Computed values

When Cu2Al (I4/mmm) is calculated with optB88-vdW (remark: without LO-TO splitting), the highest zone-center phonon is 268 cm-1.

When Sc₃Sb₂Se (No. 71) (-3.6% uniaxial strain along [100]) is calculated with PET-OMAD-S (machine-learned potential) (remark: without LO-TO splitting), the highest zone-center phonon is 253 cm-1.